- ordered Mg0.6Zn0.4S0.2Se0.8 (C2): PBEsol+D3(BJ) (remark: doubtful: it includes the strain energy of another functional's geometry) formation energy from the elements -0.99 eV per atom
- GaAl5PAs2Sb3 (Cm): PBEsol formation energy from the elements -0.24 eV per atom
- Ag3KClF5 (Pm): PBEsol formation energy from the elements -1.31 eV per atom
- PtMnSe3S (Pm): r2SCAN (remark: doubtful: it includes the strain energy of another functional's geometry) formation energy from the elements -0.55 eV per atom
- Ti-Nb-W-Cu compound Ti4NbW3Cu4 (I4mm): PBEsol formation energy from the elements -0.12 eV per atom
- Fe-Co-Ni compound FeCo3Ni8 (P-31m): MACE-MPA-0 (machine-learned potential) formation energy from the elements -0.01 eV per atom
- ordered W0.2Mo0.8SSe (Cm), 2D form, 1 layer: rev-vdW-DF2 formation energy from the elements -0.77 eV per atom
- Pd-Au-Sn compound PdAuSn4 (P4/mmm): OFR2 formation energy from the elements -0.22 eV per atom
- Ti2CoCu (P4mm): PBEsol formation energy from the elements -0.14 eV per atom
- vanadium sulfide VS (Pnma): LDA (remark: doubtful: it includes the strain energy of another functional's geometry) formation energy from the elements -1.15 eV per atom; vs experiment: VS (phase not stated): formation enthalpy = -188 kJ/mol (298 K)
- Ta-Ni compound Ta2Ni5 (Ibam): LDA (remark: doubtful: it includes the strain energy of another functional's geometry) formation energy from the elements -0.29 eV per atom
- AgCu3Sr4Ba4Sb4 (P-43m): r2SCAN formation energy from the elements -0.69 eV per atom
- Sc4SbTe4 (C2/m): LDA (remark: doubtful: it includes the strain energy of another functional's geometry) formation energy from the elements -1.26 eV per atom
- NbTi2Sn2S10 (C2/m), sheet, 1 layer: HSE06+D3(BJ) (remark: doubtful: it includes the strain energy of another functional's geometry) formation energy from the elements -0.93 eV per atom
- manganese cobalt aluminum boride Mn2CoAl2B2 (Cmmm): PET-OMat-S (machine-learned potential) formation energy from the elements -0.54 eV per atom
- hafnium vanadium nitride HfV3N4 (Pm-3m): r2SCAN+D3(BJ) formation energy from the elements -1.32 eV per atom
- Zr-Ir compound Zr2Ir (I4/mcm): PBEsol formation energy from the elements -0.66 eV per atom
- Nb2Ti4CN5 (C2/m): r2SCAN+D3(BJ) (remark: doubtful: it includes the strain energy of another functional's geometry) formation energy from the elements -1.64 eV per atom
- Nb3W2Mo (P4mm): PET-OMAD-S (machine-learned potential) formation energy from the elements -0.06 eV per atom
- Ca-Pd-In compound CaPd4In2 (P4_2/mnm): HSE06 (remark: doubtful: it includes the strain energy of another functional's geometry) formation energy from the elements -0.67 eV per atom
- Cd2AgCu3Ge2S4Se4 (C2): PBEsol+D3 (remark: doubtful: it includes the strain energy of another functional's geometry) formation energy from the elements -0.33 eV per atom
- strontium lanthanum selenide SrLa4Se5 (I4/mmm): r2SCAN+rVV10+SOC (remark: doubtful: it includes the strain energy of another functional's geometry) formation energy from the elements -2.28 eV per atom
- barium palladium copper silicide BaPdCuSi (R3m): PBEsol formation energy from the elements -0.50 eV per atom
- magnesium beryllium zinc telluride MgBeZn2Te4 (P3m1): r2SCAN formation energy from the elements -0.61 eV per atom
- ordered Ta0.25Nb0.75Ru (P4/mmm): PET-OMAD-S (machine-learned potential) formation energy from the elements -0.21 eV per atom
- Mg-Y-Sc-Pd compound Mg2Y3ScPd6 (I4mm): MACE-MPA-0 (machine-learned potential) formation energy from the elements -0.82 eV per atom
- Ca-Ni-Cu compound Ca2NiCu (R3m): r2SCAN formation energy from the elements -0.09 eV per atom
- Zn4BeSe3Te2 (Imm2): MS-PBEl (remark: doubtful: it includes the strain energy of another functional's geometry) formation energy from the elements -0.55 eV per atom
- Ba2Au4AlGe3 (P-4m2): r2SCAN+SOC (remark: doubtful: it includes the strain energy of another functional's geometry) formation energy from the elements -0.58 eV per atom
- Mg-Y-Cu compound MgYCu2 (Fm-3m): PBEsol formation energy from the elements -0.18 eV per atom
- D019 Ir3W: MACE-MPA-0 (machine-learned potential) formation energy from the elements -0.35 eV per atom
- lanthanum iridium boride LaIr4B4 (P4_2/n): PBEsol formation energy from the elements -0.57 eV per atom